Simulation summary

Within r2SCAN, niobium manganese germanide (Nb₉Mn₂Ge₈) [Pnma] is found to have a mean atoms-in-molecules (AIM) basin volume for Nb of 15.2 Å3, a mean atoms-in-molecules (AIM) basin volume for Mn of 12.6 Å3 and a mean atoms-in-molecules (AIM) basin volume for Ge of 18.7 Å3.